{"formula": "zinc-blende GaAs", "sg": "F-43m", "case": "Pt on Ga's site, net spin 0 μB at charge -1 and 1 μB at charge -2", "xc": "hybrid DFT (HSE06)", "remark": "the spin is unsure; a lower electronic state was found; the carrier changes its orbital on the way; such barriers missed their lab check, and real ones can be far lower", "classical capture barrier from the configuration-coordinate curves (electron capture at charge -1) [eV]": 0.00, "Marcus capture barrier (electron capture at charge -1) [eV]": 0.00}
{"formula": "the 180° domain wall on (10-10) in wurtzite ZnSe", "case": "the zigzag inversion boundary IDB*", "xc": "HSE06 on r2SCAN+rVV10 geometries", "remark": "not checked against measurements; small changes of the gap are unreliable", "calculated band gap (of a single domain, on the supercell's k-mesh) [eV]": 2.4, "calculated band gap (with the walls, on the supercell's k-mesh) [eV]": 2.4, "valence band edge relative to a single domain's [eV]": -0.01, "conduction band edge relative to a single domain's [eV]": 0.03}
{"formula": "monoclinic HfO2", "sg": "P21/c", "case": "Hg on Hf's site, in its lowest form at each charge", "xc": "DFT (r2SCAN)", "remark": "not checked against measurements", "transition level above valence band (-1/-2) [eV]": 0.92, "pressure coefficient of the transition level's height above the valence band (-1/-2) [meV/GPa]": 16, "pressure coefficient of the transition level's depth below the conduction band (-1/-2) [meV/GPa]": -11}
{"formula": "amorphous SiO2 with a surface OH density of 4.1 nm⁻²", "case": "band of the Si-O stretch of OH bonded to Si (mixed with the motion of the slab's own bonds; the higher in wavenumber of 2 such; one mode per cell) at the reacting site before the step O-H* + Si2Cl6 → O-Si(SiCl3)Cl2* + HCl (SiCl3 = trichlorosilyl), 1.5 nm² cell", "xc": "DFT (PBEsol)", "remark": "not checked against measurements; one small patch, and a learned potential made the glass; rough, from few k-points", "infrared intensity (per cell, summed over both in-plane directions) [km/mol]": 29}
{"formula": "low-density amorphous structure of InGaZnO4 at 5.24 grams per cubic centimetre", "case": "O atom (neighbours Ga at 1.81 Å (which has 4 O), Zn at 1.86 Å (4 O), In at 2.07 Å (6 O)), defect-free, quenched sample 1, 1 eV broadening, energy scale calibrated to ZnO's measured peak", "xc": "r2SCAN with half a core hole", "remark": "not checked against measurements; a learned potential made the glass", "peak cross-section of the O K-edge absorption (1st of 2 peaks) [Mb]": 1.14, "peak cross-section of the O K-edge absorption (2nd of 2 peaks) [Mb]": 0.88}
{"formula": "bcc-W(110)/rs-TiN(111)/bcc-W(110) with an N-terminated, 7-atomic-layer TiN film", "case": "listed from the bottom up, matched at 10:9:10 surface cells, strained by up to 1.3%, close-packed rows parallel", "xc": "DFT (r2SCAN)", "remark": "an idealized interface", "net Bader charge per area of the lower W [e/nm²]": 10.8, "net Bader charge per area of the TiN [e/nm²]": -21.5, "net Bader charge per area of the upper W [e/nm²]": 10.8}
{"formula": "bare Ru(0001)", "case": "reaction [C2H3O2]* + Ru(EtCp)(dmpd) → dmpd* + [C2H3O2]Ru(EtCp)* (Ru(EtCp)(dmpd) = (2,4-dimethylpentadienyl)(ethylcyclopentadienyl)ruthenium) at a full inhibitor layer of acetic acid (bound by AcOH → C2H3O2* + ½ H2; 7.6 per nm²), less one molecule per cell,, 1.57 nm² cell, gas at 10 Pa", "xc": "transition-state theory on rev-vdW-DF2//r2SCAN+rVV10", "remark": "not checked against measurements; from a constrained structure, not a true saddle; the final products' energy is unknown; with estimated vibrations", "log10 of the net rate per site in s⁻¹, ignoring competing reactions (150 °C)": -54.6, "log10 of the net rate per site in s⁻¹, ignoring competing reactions (250 °C)": -44.3, "log10 of the net rate per site in s⁻¹, ignoring competing reactions (350 °C)": -37.4}
{"formula": "Sn(NMe2)4 adsorbed on Si0.5Ge0.5(100), with OH on each dimer's Si and H on its Ge, on alternate sides of the row", "case": "coverage 0.82 per nm², reacted: SnC8H26N4 (with H2 from the surface, on Ge)", "xc": "ωB97M-V//r2SCAN+rVV10", "remark": "not checked against measurements; one random arrangement of the alloy; other products may be lower", "reactive adsorption energy from the gas (negative if exothermic) [eV]": -2.15}
{"formula": "reaction step from Al(CH3)3F* and RhF5* to Al(CH3)2F* and Rh(CH3)F5* on the Rh(111) facet", "xc": "harmonic transition-state theory on r2SCAN+rVV10//rev-vdW-DF2", "remark": "the same calculation in rev-vdW-DF2 missed its lab check on barriers; the energy of spin polarization is rev-vdW-DF2's; only an estimate, as no saddle converged; the slab's lower magnetic state isn't used; further bonds break past the saddle", "log10 of the backward rate constant in s⁻¹ (300 °C, per site at unit coverages)": 2.5}
{"formula": "the gas-phase dissociative electron attachment e⁻ + RuH2(CO)4 → RuH(CO)4⁻ + H", "xc": "ωB97M-V//ωB97X-D3(BJ)", "remark": "not checked against measurements; far from the other functionals", "thermochemical threshold energy at 0 K [eV]": 0.72}
{"formula": "Si(111) with an overlayer of SiO2", "case": "Si atom (bonded to 1 H at 1.48 Å, 2 O at 1.64 to 1.65 Å and 1 Si at 2.34 Å; 1.4 Å into the amorphous SiO2 from the interface) in a stack", "xc": "hybrid DFT (HSE06)", "remark": "one small model of the interface", "intrinsic-atomic-orbital (IAO) charge of Si (ground state) [e]": 1.18}
{"formula": "polar orthorhombic (Pca21) Hf0.5Zr0.5O2 with Gd on 3.12% of the cation sites and F on 1.56% of the anion sites", "case": "stress-free, one quasi-random Zr16Hf15GdO63F cell", "xc": "DFT (LDA)", "mean static permittivity (at fixed strain)": 22.7, "static permittivity along the long axis a (at fixed strain)": 20.0, "static permittivity along b (at fixed strain)": 24.8, "static permittivity along the polar axis c (at fixed strain)": 23.3}